## trigonal mercury cadmium telluride Hg₄CdTe₅ in P3m1, no. 156, (112̄0) surface plane, outermost layer Hg₄CdTe₅, subsurface Hg₄CdTe₅
r2SCAN+rVV10 results
out-of-plane displacement of outer mercury atoms (positive away from the slab centre): -0.60 Å
out-of-plane displacement of outer cadmium atoms (positive away from the slab centre): -0.61 Å
out-of-plane displacement of outer tellurium atoms (positive away from the slab centre): 0.19 Å

## Zr2TiTe6 in C2/m, (20-1) surface, ending in 3 Te over Zr2Ti
r2SCAN+rVV10 results
out-of-plane displacement of outer tellurium atoms (positive away from the slab centre): 0.02 Å

## orthorhombic magnesium niobium oxide Mg₃Nb₂O₈ in Cmce, no. 64, (001) surface plane, outermost layer a half layer of Mg₂O₂, subsurface O, Nb, MgO₄, Nb, O and Mg₂O₂
r²SCAN results
out-of-plane displacement of outer magnesium atoms (positive away from the slab centre): -0.20 Å
out-of-plane displacement of outer oxygen atoms (positive away from the slab centre): 0.06 Å

## orthorhombic Pb₆CdTeO₁₀ in C222₁, no. 20, (011) surface plane, outermost layer 2 Pb (out of Pb₂O₂), subsurface 2 O (out of Pb₂O₂) and PbO
r²SCAN results
out-of-plane displacement of outer lead atoms (positive away from the slab centre): -0.10 Å

## BaSnGeO5 in C2/c, (100) surface, ending in O over O and BaSnGeO
r²SCAN results
out-of-plane displacement of outer oxygen atoms (positive away from the slab centre): -0.19 Å

## PbTiO3 in P2/c, (100) surface, ending in half a plane of Pb over O
r²SCAN results
out-of-plane displacement of outer lead atoms (positive away from the slab centre): -0.51 Å

## Na4P4O8N4H4·2H2O in C2/c, (10-1) surface, ending in H over H, NaO and O
r²SCAN results
out-of-plane displacement of outer hydrogen atoms (positive away from the slab centre): -0.98 Å

## tetragonal cadmium beryllium selenide Cd₄BeSe₅ in I4̄, no. 82, (210) surface plane, outermost layer Se, subsurface Cd₄BeSe₃
r2SCAN+rVV10 results
out-of-plane displacement of outer selenium atoms (positive away from the slab centre): 0.11 Å

## YAlO3 in Cmcm, (010) surface, ending in 2 Al over 2 O
r²SCAN results
out-of-plane displacement of outer aluminum atoms (positive away from the slab centre): -0.80 Å

## tetragonal LaMnSbO in P4/nmm, no. 129, (101) surface plane, outermost layer La, subsurface MnO
r²SCAN results
out-of-plane displacement of outer lanthanum atoms (positive away from the slab centre): -0.31 Å

## rhombohedral potassium gadolinium sulfide KGdS₂ in R3̄m, no. 166, (0001) surface plane, outermost layer a half layer of K, subsurface S
r2SCAN+rVV10 results
out-of-plane displacement of outer potassium atoms (positive away from the slab centre): -0.30 Å

## Ba6SrZr(BO3)6 in R-3, (11-20) surface, ending in half a plane of Ba2O2 over Ba
r²SCAN results
out-of-plane displacement of outer barium atoms (positive away from the slab centre): -0.20 Å
out-of-plane displacement of outer oxygen atoms (positive away from the slab centre): -0.09 Å

## monoclinic Co₂Pt intermetallic in C2/m, no. 12, (001) surface plane, outermost layer a half layer of Co, subsurface Pt
r²SCAN results
out-of-plane displacement of outer cobalt atoms (positive away from the slab centre): -0.37 Å

## orthorhombic YPdGa₂ intermetallic in Cmcm, no. 63, (110) surface plane, outermost layer 2 Ga, subsurface Pd
r²SCAN results
out-of-plane displacement of outer gallium atoms (positive away from the slab centre): -0.17 Å

## sarcopside-type nickel(II) phosphate, (100) surface plane, outermost layer O, subsurface NiPO₂
r2SCAN+U results
out-of-plane displacement of outer oxygen atoms (positive away from the slab centre): -0.06 Å

## cubic lanthanum yttrium oxide La₃YO₆ in Ia3̄, no. 206, (111) surface plane, outermost layer 3 O, subsurface 3 O and 3 O
r²SCAN results
out-of-plane displacement of outer oxygen atoms (positive away from the slab centre): -0.13 Å

## Li7Ge2 in Cmmm, (010) surface, ending in Ge over Li
r²SCAN results
out-of-plane displacement of outer germanium atoms (positive away from the slab centre): -0.10 Å

## La9In3C2 in P-3m1, (10-10) surface, ending in half a plane of LaIn over 2 La
r²SCAN results
out-of-plane displacement of outer lanthanum atoms (positive away from the slab centre): -0.30 Å
out-of-plane displacement of outer indium atoms (positive away from the slab centre): -0.54 Å

## Hf3NbO in Pm-3m, (110) surface, ending in half a plane of Hf over HfNbO
r²SCAN results
out-of-plane displacement of outer hafnium atoms (positive away from the slab centre): -0.47 Å

## alpha-mercuric iodide, (114) surface plane, outermost layer a half layer of I, subsurface a half layer of Hg, a half layer of I and I
r2SCAN+rVV10 results
out-of-plane displacement of outer iodine atoms (positive away from the slab centre): -0.34 Å

## monoclinic Cu₂HgSnSe₂S₂ in C2, no. 5, (100) surface plane, outermost layer a half layer of Cu, subsurface SeS
r²SCAN results
out-of-plane displacement of outer copper atoms (positive away from the slab centre): -1.14 Å

## triclinic Sb₈Se₉S₃ in P1̄, no. 2, (011̄) surface plane, outermost layer 2 Se, subsurface 2 Se
r2SCAN+rVV10 results
out-of-plane displacement of outer selenium atoms (positive away from the slab centre): -0.18 Å

## BaSrTiSe4 in P21/m, (10-1) surface, ending in Sr over Se
r2SCAN+rVV10 results
out-of-plane displacement of outer strontium atoms (positive away from the slab centre): -0.26 Å

## Zr5Al3C in P63/mcm, (0001) surface, ending in half a plane of Zr2C over Zr3Al3
r²SCAN results
out-of-plane displacement of outer zirconium atoms (positive away from the slab centre): -0.07 Å
out-of-plane displacement of outer carbon atoms (positive away from the slab centre): -1.06 Å

## SrPd2Sb2 in P4/nmm, (100) surface, ending in SrPd2Sb2 over SrPd2Sb2
r²SCAN results
out-of-plane displacement of outer strontium atoms (positive away from the slab centre): -0.17 Å
out-of-plane displacement of outer antimony atoms (positive away from the slab centre): 0.19 Å

## TiO(SO4)·H2O in P212121, (001) surface, ending in O over OH
r²SCAN results
out-of-plane displacement of outer oxygen atoms (positive away from the slab centre): 0.20 Å

## tetragonal RuZn₃ intermetallic in I4/mmm, no. 139, (101) surface plane, outermost layer a half layer of Zn, subsurface Zn, Zn and Ru
r²SCAN results
out-of-plane displacement of outer zinc atoms (positive away from the slab centre): -0.07 Å

## orthorhombic sodium palladium oxide Na₂Pd₃O₄ in Immm, no. 71, (011) surface plane, outermost layer a half layer of Pd, subsurface O
r²SCAN results
out-of-plane displacement of outer palladium atoms (positive away from the slab centre): -0.83 Å

## CsCl-type LaCd in Pm3̄m, no. 221, (100) surface plane, outermost layer a half layer of Cd, subsurface La
r²SCAN results
out-of-plane displacement of outer cadmium atoms (positive away from the slab centre): -0.06 Å

## orthorhombic Y₆MgIn₅ intermetallic in Cmmm, no. 65, (010) surface plane, outermost layer Y₂In, subsurface In
r²SCAN results
out-of-plane displacement of outer indium atoms (positive away from the slab centre): 0.14 Å
out-of-plane displacement of outer yttrium atoms (positive away from the slab centre): 0.05 Å

## tetragonal barium gold germanide BaAu₃Ge in P4/nmm, no. 129, (100) surface plane, outermost layer a half layer of Au, subsurface BaAuGe
r²SCAN results
out-of-plane displacement of outer gold atoms (positive away from the slab centre): -0.41 Å

## tetragonal ZrSnBi intermetallic in P4/nmm, no. 129, (100) surface plane, outermost layer ZrSnBi, subsurface ZrSnBi
r2SCAN+rVV10 results
out-of-plane displacement of outer zirconium atoms (positive away from the slab centre): -0.19 Å
out-of-plane displacement of outer tin atoms (positive away from the slab centre): 0.20 Å
out-of-plane displacement of outer bismuth atoms (positive away from the slab centre): -0.08 Å